First-principles data

Within hybrid DFT (HSE06), an O vacancy (charge +1; the missing O was bonded to 1 In, 1 Ga and 1 Zn; nearest metals Ga at 1.9 Å, In at 2.1 Å, Zn at 2.7 Å, Zn at 2.8 Å and Zn at 3.4 Å) in amorphous InGaZnO4 of low density (5.53 g/cm³) (remark: not checked against measurements; a learned potential made the glass; it may ionize in a larger cell) is found to have an energy with respect to the mean of the two adjacent charge states (positive means this state is never stable) of 0.33 eV.